DFT results

Mg₂IrAl₃ (P6₃/mmc)
functional: DFT-PBEsol
elastic stiffness c33: 220.6 GPa
elastic stiffness c44: 59.15 GPa
Poisson's ratio ν_H in the Hill approximation: 0.282
aggregate compressional wave velocity V_P: 5.721 km/s
S-wave velocity of the polycrystalline material: 3.153 km/s
Debye temperature Θ_D from the average sound velocity: 410.2 K

Pd₃NiSe₈ (C2/m), atomically thin sheet, 2-layer-thick film
functional: DFT-r2SCAN
near-Fermi-level density of states (DOS, window half-width ≈ 0.2 eV): 0.410 states/eV per atom